DFT results

compound & case & functional & remark & result \\
\hline
amorphous indium-gallium oxide (1:2 In:Ga) & O atom (bonded to 1 In and 3 Ga; 3.75 Å from the defect) at an O vacancy holding one H (charge +1; as H on metal; the missing O was bonded to 1 In and 2 Ga; nearest metals Ga at 1.9 Å, In at 2.3 Å, Ga at 2.5 Å, Ga at 2.8 Å and Ga at 3.5 Å) & HSE06 on r²SCAN geometries & such values missed their lab check; a learned potential made the glass & ¹⁷O quadrupolar coupling constant C_Q 1.37 MHz \\
amorphous In-Ga-Zn oxide (In:Ga:Zn = 3:2:1) & O atom (bonded to 2 In and 1 Ga at 1.82 to 2.33 Å), defect-free, quenched sample 5 & r2SCAN & such values missed their lab check; a learned potential made the glass & ¹⁷O quadrupolar coupling constant C_Q 5.39 MHz; electric field gradient asymmetry parameter 0.33 \\
amorphous gallium-zinc oxide (1:1 Ga:Zn) & O atom (of a hydroxyl; neighbours Ga at 1.89 Å (which has 4 O), Ga at 2.15 Å (5 O); H at 0.999 Å; 1.0 Å from the defect) at interstitial H (charge +1; as a hydroxyl; nearest metals Ga at 2.4 Å, Zn at 2.6 Å, Zn at 2.6 Å, Ga at 2.6 Å and Zn at 2.7 Å) & LAK on r²SCAN geometries & such values missed their lab check; a learned potential made the glass & ¹⁷O quadrupolar coupling constant C_Q 6.34 MHz; electric field gradient asymmetry parameter 0.33 \\
amorphous Ga-Zn oxide (Ga:Zn = 2:1) & O atom (bonded to 3 Ga; 3.96 Å from the defect) at an O vacancy with one H 3.4 Å away (charge +1; as H on metal; the missing O was bonded to 2 Ga and 1 Zn; the metals nearest to the vacant site are Ga at 1.7 Å, Ga at 2.0 Å, Zn at 2.1 Å, Ga at 3.3 Å and Zn at 3.4 Å) & HSE06 on r²SCAN geometries & such values missed their lab check; a learned potential made the glass & ¹⁷O quadrupolar coupling constant C_Q 6.46 MHz \\
amorphous In-Ga oxide (In:Ga = 1:5) & O atom (bonded to 3 Ga at 1.84 to 2.02 Å), defect-free, quenched sample 3 & HSE06 on r²SCAN geometries & such values missed their lab check; a learned potential made the glass & ¹⁷O quadrupolar coupling constant C_Q 4.04 MHz \\
amorphous In-Zn oxide (In:Zn = 1:2) & O atom (bonded to 1 In and 3 Zn; 3.05 Å from the defect) at two interstitial H from a split H2 (charge 0; as one H on metal and a hydroxyl; the metals nearest to either H are Zn at 1.6 Å, Zn at 2.4 Å, Zn at 2.4 Å, Zn at 2.5 Å and In at 2.6 Å) & HSE06 on r²SCAN geometries & such values missed their lab check; a learned potential made the glass & ¹⁷O quadrupolar coupling constant C_Q 2.67 MHz \\
amorphous 1:4:1 indium-gallium-zinc oxide & O atom (bonded to 1 In and 3 Ga; to 1 In and 2 Ga without the defect; 3.20 Å from the defect) at an O vacancy holding two H (charge +2; as one H on metal and a hydroxyl; the missing O was bonded to 2 Ga and 1 Zn; nearest metals Ga at 1.8 Å, Ga at 1.9 Å, Zn at 2.6 Å, Ga at 2.9 Å and Ga at 3.7 Å) & LAK on r²SCAN geometries & such values missed their lab check; a learned potential made the glass & ¹⁷O quadrupolar coupling constant C_Q 3.04 MHz \\
amorphous indium-gallium oxide (2:1 In:Ga) & O atom (bonded to 2 In and 2 Ga; 3.78 Å from the defect) at an O vacancy holding two H (charge 0; as two H on metals; the missing O was bonded to 4 In; nearest metals In at 2.2 Å, In at 2.2 Å, In at 2.3 Å, In at 2.4 Å and Ga at 3.7 Å) & LAK on r²SCAN geometries & such values missed their lab check; a learned potential made the glass & ¹⁷O quadrupolar coupling constant C_Q 3.33 MHz \\